Simulation summary

PBEsol on rescaled r²SCAN geometries run on Ru (P63/mmc), free-standing 0.41 nm thick (11-20) film, 3 atomic layers (remark: functionals differ widely on its moments) finished: density of states at the Fermi level = 1.23 states/(eV atom)
HSE06 hybrid DFT run on an O vacancy with added 2 H near the interface of amorphous Al2O3 on amorphous SiO2, 2.1 Å into the amorphous Al2O3 from interface 1 (remark: one site in one model; this method missed its lab check) finished: transition level above valence band of amorphous Al2O3 (+2/0) = 3.14 eV
ωB97M-V/SMD//B3LYP-D4 run on second transition state in the aqueous oxidation of the Ge-Si bond of Ge(SiH3)(OH)2-SiH3 (a cluster model of SiGe) by HO2⁻, 3 further explicit waters, etchant at 1 mol/L, multistep oxidation; at this point: Si-O forms and Ge-O breaks finished: Ge-Si Wiberg bond order (bond to the leaving group) = 0.92, intrinsic atomic orbital charge on the central Ge = 0.83 e, intrinsic atomic orbital charge on the leaving Si = 0.46 e
DD-PBE0 on HSE06 geometries run on 4H-silicon carbide (P6_3mc), interstitial O next to F substituting for C (O_i–F_C), 4H polytype, charge 0, spin 1/2, on the quasi-cubic site of C, about Cs symmetry, nucleus: Si with 4 C at 1.89 to 1.91 Å, 3.15 Å from the atom with the most spin (remark: probably depends on the cell's size) finished: net spin on the atom (in its Voronoi cell) = 0.016 electrons
r2SCAN meta-GGA run on TiSi2 (titanium disilicide) (Fddd), neutral Ti-site vacancy (VTi), Δμ_i ≤ 0 and vacancy E_f ≥ 0 as the only bounds on the rich limits, no limits from other compounds (remark: not checked against measurements) finished: formation energy (Ti-rich) = 4.16 eV, formation energy (Si-rich) = 2.57 eV
scalar-relativistic r²SCAN run on neutral Rh atom interacting with a neutral Xe atom in vacuum, lowest electronic state found, classical scattering, repulsive part of the potential, Rh projectile on a stationary Xe target, lab-frame energy (remark: not checked against measurements) finished: nuclear stopping cross section (at 178 eV) = 475 eV Å², nuclear stopping cross section (at 535 eV) = 933 eV Å², nuclear stopping cross section (at 1784 eV) = 1750 eV Å², nuclear stopping cross section (at 5351 eV) = 2860 eV Å²
r²SCAN + spin-orbit coupling run on SrPdCd2 (Cmcm), after r2SCAN structural relaxation, unit cell with a < c < b finished: ballistic conductance per area (across the (001) plane) = 0.547 ×10¹⁵ S/m², ballistic conductance per area (across the (100) plane) = 0.476 ×10¹⁵ S/m², ballistic conductance per area (across the (010) plane) = 0.311 ×10¹⁵ S/m², ballistic conductance per area (across the (110) plane) = 0.477 ×10¹⁵ S/m², ballistic conductance per area (across the (101) plane) = 0.515 ×10¹⁵ S/m², ballistic conductance per area (across the (011) plane) = 0.492 ×10¹⁵ S/m²
rev-vdW-DF2//r²SCAN+rVV10 run on clean Si(001)-2×1, calculated in a cell of four dimers, reaction Si2H6(g) → SiH3* + SiH3* (dissociative adsorption; the two halves go to facing atoms of two dimer rows) at whichever two nearby dimer atoms give the lowest path (bare Si and bare Si), 1.18 nm² cell (remark: r2SCAN+rVV10 missed its lab check on barriers; a spin crossing wasn't calculated; a state with two lone dangling bonds may have a lower, spin-polarized form; its electronic state is in doubt) finished: reverse barrier = 1.72 eV